Calculated properties

BuOH adsorbed on bare θ-TaN(0001), ending in Ta, coverage 1.12 per nm², intact by r2SCAN+rVV10 (remark: the surface is metastable, as it has a lower form; at best metastable, as a reacted form is lower in r2SCAN+rVV10) -> shortest bond from adsorbate O to surface Ta 2.18 Å, largest change in C-O bond length on adsorption 0.031 Å, largest change in O-H bond length on adsorption 0.011 Å, largest change in C-H bond length on adsorption 0.010 Å
O₃ adsorbed on the clean Ta(110) surface, coverage 0.81 per nm², reacted: split into 3 × O (on Ta), 2 O-O bonds opened by r2SCAN+rVV10 -> shortest bond from adsorbate O to surface Ta 2.01 Å